DFT results

When Sc3Ti2N4 (R-3m) is calculated with PET-OMAD-S (machine-learned potential), the ΔH$_{f}$ is -1.83 eV per atom.
We ran r2SCAN on CuF$_{6}$La (R$\bar{3}$, rhombohedral) and found that its maximum spin magnetic moment on a single atom is 1.175 Bohr magnetons.